Compound, Space group, System, Theory, Remark, Result
Mg2(SeO3)F2, Pnma, S on F's site, DD-RSH-CAM, further charges may be stable, triple donor level (+3/+2) above Ev 2.05 eV; triple donor level (+3/+2) below Ec 7.08 eV; double donor level (+2/+1) above Ev 2.67 eV; double donor level (+2/+1) below Ec 6.46 eV; donor level (+1/0) above Ev 3.29 eV; donor level (+1/0) below Ec 5.84 eV
TlLuTe₂, "R-3m, No. 166", interstitial H atom (Hᵢ), DD-RSH-CAM, -, acceptor level (0/-1) above Ev 0.00 eV; acceptor level (0/-1) below Ec 1.00 eV
cubic BaF₂, -, substitutional O on the F site (O_F), r2SCAN with HSE06 band edges, -, triple donor level (+3/+2) above Ev 0.54 eV; triple donor level (+3/+2) below Ec 8.22 eV; double donor level (+2/+1) above Ev 0.74 eV; double donor level (+2/+1) below Ec 8.02 eV; donor level (+1/0) above Ev 1.91 eV; donor level (+1/0) below Ec 6.86 eV
CsTmS2, R-3m, Tm vacancy, r2SCAN+rVV10 with HSE06 band edges, further charges may be stable; 4f levels left out, transition level (+3/+1) above Ev 0.42 eV; transition level (+3/+1) below Ec 2.58 eV; triple acceptor level (-2/-3) above Ev 1.56 eV; triple acceptor level (-2/-3) below Ec 1.45 eV
Ge-I, -, Bi-Bi pair (Bi_Ge–Bi_Ge), r²SCAN, -, transition level (+2/0) above Ev 0.28 eV
corundum-type Mg4Ta2O9, P-3c1, "Li on Mg's site, site 4d at 1/3 2/3 0.31", r2SCAN with HSE06 band edges, -, acceptor level (0/-1) above Ev 1.44 eV; acceptor level (0/-1) below Ec 4.51 eV
CaTe₂, "Pa-3, No. 205", substitutional F on the Te site (F_Te), HSE06, -, transition level (+1/-1) above Ev 0.75 eV; transition level (+1/-1) below Ec 1.84 eV
PrOBr, "P4/nmm, No. 129", O antisite on the Br site (O_Br), DD-RSH-CAM, 4f levels left out, donor level (+1/0) above Ev 2.16 eV; donor level (+1/0) below Ec 4.27 eV; acceptor level (0/-1) above Ev 3.04 eV; acceptor level (0/-1) below Ec 3.38 eV
β-Ga2O3, C2/m, Li on Ga's site next to interstitial H, r²SCAN, -, donor level (+1/0) above Ev 0.33 eV; acceptor level (0/-1) above Ev 0.59 eV
BaAg₂S₂, "P-3m1, No. 164", interstitial H atom (Hᵢ), HSE06, -, transition level (+1/-1) above Ev 1.51 eV; transition level (+1/-1) below Ec 0.45 eV
Cs₃IO₅, "Cmcm, No. 63", "substitutional F on the O site (F_O), 8g site at (0.19, 0.75, 0.25)", r2SCAN with HSE06 band edges, -, donor level (+1/0) above Ev 1.66 eV; donor level (+1/0) below Ec 2.32 eV; acceptor level (0/-1) above Ev 2.41 eV; acceptor level (0/-1) below Ec 1.56 eV
Ba₂Zr₇O₁₆, "R-3, No. 148", "substitutional Nb on the Zr site (Nb_Zr), at (0, 0, 0), Wyckoff 3a", HSE06, -, donor level (+1/0) above Ev 4.21 eV; donor level (+1/0) below Ec 1.21 eV; acceptor level (0/-1) above Ev 4.67 eV; acceptor level (0/-1) below Ec 0.75 eV; double acceptor level (-1/-2) above Ev 5.23 eV; double acceptor level (-1/-2) below Ec 0.19 eV
orthorhombic Sb₂O₃, "Pccn, No. 56", "O vacancy (V_O), 4c lattice site at (0.25, 0.25, 0.52) in reduced coordinates", HSE06, -, transition level (+2/0) above Ev 2.08 eV; transition level (+2/0) below Ec 1.11 eV
ordered Mg₀.₂Cd₀.₈Se, "I-4, No. 82", substitutional In on the Cd site (In_Cd), HSE06, -, donor level (+1/0) above Ev 1.92 eV; donor level (+1/0) below Ec 0.02 eV
Ge₂SiS₄, "P2₁/c, No. 14", "substitutional As on the Ge site (As_Ge), crystallographic site 4e, x/a = 0.03, y/b = 0.17, z/c = 0.28", r2SCAN+rVV10 with HSE06 band edges, further charges may be stable, transition level (+1/-1) above Ev 1.61 eV; transition level (+1/-1) below Ec 1.44 eV
AlGeP, "P3m1, No. 156", "P vacancy (V_P), 1c position, (x, y, z) = (2/3, 1/3, 0.41)", r2SCAN with HSE06 band edges, -, donor level (+1/0) above Ev 0.53 eV; donor level (+1/0) below Ec 0.76 eV; acceptor level (0/-1) above Ev 0.70 eV; acceptor level (0/-1) below Ec 0.59 eV